{"compound": "C15 LaAl₂", "experimental value": "C11 = 144 GPa", "method": "LDA", "electronic DOS in a window of about ±0.2 eV centered on the Fermi energy [states/eV per atom]": 0.638, "G_Hill [GPa]": 46.68, "E_Hill [GPa]": 115.9, "c11 [GPa]": 148.8, "c12 [GPa]": 37.80, "c44 [GPa]": 41.58}
{"compound": "InAl₅P₆", "space_group": "C222", "system": "-1.5% biaxial strain in the (001) plane", "method": "LDA", "harmonic average of the effective mass of holes over crystal directions [m_e]": 0.329}
{"compound": "Cr₄Zn₂CN", "space_group": "P3̄m1", "method": "PBEsol", "lattice parameter a [Å]": 2.781, "lattice parameter c [Å]": 12.69, "calculated density [g/cm³]": 7.125, "mean distance to the closest neighbouring atom [Å]": 2.105}
{"compound": "C₂₆H₁₂Se₈", "space_group": "P1̄", "method": "r2SCAN+D3(BJ)", "lowest zone-center optical phonon frequency (negative if imaginary) [cm⁻¹]": 23.92}